* Rb5HBr3F (space group Cm): optPBE-vdW electron effective mass m* 0.76 mₑ
* Pb6S3Se2Te (space group P3m1): r2SCAN+rVV10 (remark: doubtful) electron effective mass m* 0.36 mₑ
* LiYPdSi (space group #216): MVS electron effective mass m* 0.44 mₑ
* HfPtSi (space group F-43m): DFT-LDA electron effective mass m* 1.04 mₑ